Hg2CuTi-type CoGeMn2, Mg_Mn (next to 4 Ge and 4 Mn), site fraction 1/16; PET-OMat-S (machine-learned potential); substitutional energy: 1.3 eV
tetragonal GaNi14V [P4/mmm], Pd_Ni (site 1 of 5), site fraction 1/28; SevenNet-l3i5 (machine-learned potential); substitutional energy: 0.1 eV
orthorhombic Fe3O4 [Amm2], Ca_Fe (site 1 of 2), site fraction 1/18; DFT-r2SCAN; substitutional energy: -3.8 eV
orthorhombic GeS2 [Fdd2], Sn_S (site 1 of 3), site fraction 1/24; SevenNet-0 (machine-learned potential); substitutional energy: 0.5 eV